Computed values

HSE run on rhombohedral PbGe8C in R3m, No. 160 (remark: doubtful) finished: N(E) within ~0.2 eV of EF = 0.070 states/eV per atom
GGA-PBEsol run on HfTa2NbC4 in Pmmm, on the lattice of VTa2NbC4 finished: N(E) within ~0.2 eV of EF = 0.294 states/eV per atom
LDA run on cubic AgPdP in F-43m, No. 216 finished: N(E) within ~0.2 eV of EF = 0.520 states/eV per atom, average Fermi velocity = 7.514 10⁵ m/s, direction-averaged Drude plasma frequency = 7.005 eV, ρ0λ averaged over transport directions = 7.608 10⁻¹⁶ Ω m²
LDA (VWN) run on monoclinic Cu2Au2Ag in C2/c, No. 15, +1.5% biaxial strain in the (001) plane finished: N(E) within ~0.2 eV of EF = 0.289 states/eV per atom
r2SCAN+SOC run on tetragonal Pd3Mg in I4/mmm, No. 139 finished: N(E) within ~0.2 eV of EF = 0.580 states/eV per atom, average Fermi velocity = 2.902 10⁵ m/s
GGA-PBEsol run on tetragonal Hf2Ti2O in P4/mmm, No. 123, -1% uniaxial strain along [110] finished: N(E) within ~0.2 eV of EF = 0.885 states/eV per atom, total energy per atom referenced to zero strain = 1.336 meV/atom, stress along the uniaxial loading direction (positive for tension) = -2.246 GPa
GGA-PBEsol run on tetragonal Ru2Ni2GeSi in P4mm, No. 99 finished: N(E) within ~0.2 eV of EF = 1.143 states/eV per atom, electron spin polarization in an energy window around EF = -21.94 %, elastic stiffness c11 = 239.1 GPa, elastic stiffness c12 = 252.6 GPa, elastic stiffness c13 = 188.5 GPa, elastic stiffness c33 = 357.1 GPa
r²SCAN run on orthorhombic ordered NbW0.5Mo0.5 in Cmm2, No. 35 finished: N(E) within ~0.2 eV of EF = 0.648 states/eV per atom, average Fermi velocity = 6.169 10⁵ m/s, direction-averaged Drude plasma frequency = 7.232 eV, ρ0λ averaged over transport directions = 7.363 10⁻¹⁶ Ω m²
HSE run on tetragonal SrAgSi3 in I4mm, No. 107 finished: N(E) within ~0.2 eV of EF = 0.188 states/eV per atom
LDA run on CaLaPdZn in F-43m finished: N(E) within ~0.2 eV of EF = 0.659 states/eV per atom, average Fermi velocity = 4.728 10⁵ m/s
MS-PBEl run on tetragonal In3AuBi4 in I-42m, No. 121, on the lattice of In3AuSb4 finished: N(E) within ~0.2 eV of EF = 0.459 states/eV per atom
HSEsol+SOC run on tetragonal Sc2PtAg in P4/mmm, No. 123 (remark: doubtful) finished: N(E) within ~0.2 eV of EF = 0.473 states/eV per atom